Simulation summary

La6Ag3Al [P21/m] / DFT-r2SCAN / per-atom electron population of the occupied La(5d) states: 2.3 / band center ε_5d − EF of occupied La states: -1.36 eV / per-atom electron population of the occupied La(4f) states: 0.1 / band center ε_4f − EF of occupied La states: -1.11 eV / per-atom electron population of the occupied Ag(4d) states: 9.7 / band center ε_4d − EF of occupied Ag states: -5.07 eV
MnFe(BO3)2 [P-1] / r2SCAN+U / elastic modulus c44: 79.6 GPa / elastic modulus c55: 75.0 GPa / elastic modulus c66: 115 GPa / elastic modulus c14: -34.2 GPa / elastic modulus c15: -13.5 GPa / elastic modulus c16: 27.0 GPa
Sr6CoRu2O12 [C2/m] / r2SCAN+U / maximum sphere-projected spin moment: 2.61 μ_B
ordered Sr₀.₅Ca₀.₅MoO₄ [I4̄m2] / DFT-r2SCAN / slope of Eg versus pressure: -0.4 meV/GPa / calculated band gap volume deformation potential: 0.03 eV / calculated change in the smallest direct energy gap per unit volumetric strain: 0.03 eV / B: 71.9 GPa